Simulation summary

formula & space group & system & functional & electron-phonon resistivity at 300 K [μΩ cm] & experiment \\
\hline
tetragonal iridium oxide & #136 & (100) biaxial strain, ε = -2.25% & GGA-PBEsol & 8.5 & unstrained IrO2 (P42/mnm): resistivity = 50 μΩ cm (300 K) \\